Simulation summary

α-cristobalite SiO2(101) with 4.9 single silanols per nm², band of the Si-O stretch of OH bonded to Hf and Si (mixed with the torsion of OH bonded to Si; 2 modes per cell) at the reacting site before the step Hf-O-H* + TiCl4 → Hf-O-TiCl3* + HCl (earlier: HfCl4 binds at O-H and loses Cl as HCl, then H2O replaces the grafted group's Cl with OH, releasing HCl (three times)), 1.6 nm² cell
functional: r2SCAN+rVV10
remark: not checked against measurements
IR intensity per cell from the dynamic dipole normal to the surface: 23 km/mol